First-principles data

With PBE0@PBE, we obtain for MgCdZnO3 (Cm) (under +1% of biaxial strain in the (11-20) plane) a calculated widest gap near the Fermi level of 3.342 eV and a calculated gap between filled and empty levels of 3.342 eV.